Formula & Case & Method & Remark & Fraction of sites with stable charge state 0 [%] \\
\hline
O-site vacancy in an amorphous InGaZnO₄ model cooled at 3 K/ps & 31 sampled sites that can trap electrons, Fermi level at the conduction band minimum & r2SCAN & a learned potential made the glass; not checked against measurements & 13 \\